Simulation summary

At the DFT-r2SCAN level, Nb7MoN8 [Pmm2, No. 25] shows a ΔHf of -1.23 eV per atom. According to DFT-PBE, a sheet of NbSe2 has a ΔHf of -0.87 eV per atom. At the optB88-vdW level, Sn2ZrPbO6 [Fm-3m] (remark: doubtful: it includes the strain energy of another functional's geometry) shows a ΔHf of -1.82 eV per atom. At the DFT-PBEsol level, Nb2MoVSe8 [Pm, No. 6] (remark: doubtful) shows a ΔHf of -0.59 eV per atom. At the PBE+rVV10L level, SnZn2Te3 [I4/mmm, No. 139] (remark: doubtful: it includes the strain energy of another functional's geometry) shows a ΔHf of -0.18 eV per atom. At the DFT-PBE level, B6P5N [P31m, No. 157] shows a ΔHf of -0.37 eV per atom. According to MACE-MPA-0 (machine-learned potential), SrCaNb2O6 [P4/mmm, No. 123] has a ΔHf of -2.86 eV per atom. According to DFT-PBE, ErNi4Ge12 [Im-3] has a ΔHf of -0.18 eV per atom. At the DFT-PBEsol level, PdAgSn8 [C222] shows a ΔHf of -0.16 eV per atom. According to PBE+U, DyYMn2O6 [P3, No. 143] has a ΔHf of -3.07 eV per atom. At the DFT-PBE level, CaNbAsO6 [P312, No. 149] shows a ΔHf of -2.27 eV per atom. According to LAK, CsHfBr3 [P63/mmc, No. 194] (remark: doubtful: it includes the strain energy of another functional's geometry) has a ΔHf of -1.56 eV per atom.